DFT results

r2SCAN predicts that C on Ge's site next to In on Ge's site in diamond-cubic Ge (Fd-3m) (at the measured lattice, charge -1, C3v symmetry) has a mean distance from C to 3 Ge neighbours (for the defect's C, 64-site cell, one k-point) of 2.063 Å and a net spin moment of 0 μB.